Si₃C (space group R3m), external pressure of 7.5 GPa by r2SCAN (remark: doubtful: the k-mesh, or the interpolation on it, may be too coarse) → a-axis length 3.264 Å, cell parameter along the c axis 17.72 Å, mass per unit volume 2.934 g/cm³, volume change -7.394 %
half-Heusler ErPtBi by PBEsol → a-axis length 6.654 Å, mass per unit volume 12.88 g/cm³, avg. NN distance rNN 2.881 Å, minimum distance from Er to its nearest neighbors 2.881 Å, first-shell Er bond distance (max.) 2.881 Å